{"formula": "Ga₂CaTe₄", "sg": "I422, tetragonal", "case": "temperature: 300", "xc": "Boltzmann equation in r2SCAN+rVV10", "direction-averaged lattice thermal conductivity κ_L at 300 K from dispersion-corrected r2SCAN [W m⁻¹ K⁻¹]": 1.39, "worst-direction phonon thermal conductivity k_ph at 300 K (Boltzmann transport, r2SCAN) [W m⁻¹ K⁻¹]": 0.86, "ratio of largest to smallest principal lattice thermal conductivity at 300 K from the phonon Boltzmann equation at the r²SCAN level": 2.85, "average phonon broadening relative to mode frequency at 300 K from the BTE with the r2SCAN functional [%]": 2.78, "wave-like tunneling fraction of the lattice thermal conductivity at 300 K from the Boltzmann transport equation with r2SCAN [%]": 6.44}
{"formula": "ZnMg₃Te₄", "sg": "I-42m, tetragonal", "case": "temperature: 300", "xc": "Boltzmann equation in r2SCAN+rVV10", "direction-averaged lattice thermal conductivity κ_L at 300 K from dispersion-corrected r2SCAN [W m⁻¹ K⁻¹]": 11.04, "worst-direction phonon thermal conductivity k_ph at 300 K (Boltzmann transport, r2SCAN) [W m⁻¹ K⁻¹]": 10.77, "ratio of largest to smallest principal lattice thermal conductivity at 300 K from the phonon Boltzmann equation at the r²SCAN level": 1.04, "average phonon broadening relative to mode frequency at 300 K from the BTE with the r2SCAN functional [%]": 0.97, "wave-like tunneling fraction of the lattice thermal conductivity at 300 K from the Boltzmann transport equation with r2SCAN [%]": 0.84}
{"formula": "In₄HgTe₃", "sg": "I-42m, tetragonal", "case": "temperature: 300", "xc": "Boltzmann equation in r2SCAN+rVV10", "remark": "without scattering by electrons; metallic, and in good metals electrons carry most of the heat; the lattice part leaves out scattering by electrons, so may be too high", "direction-averaged lattice thermal conductivity κ_L at 300 K from dispersion-corrected r2SCAN [W m⁻¹ K⁻¹]": 0.39, "worst-direction phonon thermal conductivity k_ph at 300 K (Boltzmann transport, r2SCAN) [W m⁻¹ K⁻¹]": 0.35, "ratio of largest to smallest principal lattice thermal conductivity at 300 K from the phonon Boltzmann equation at the r²SCAN level": 1.18}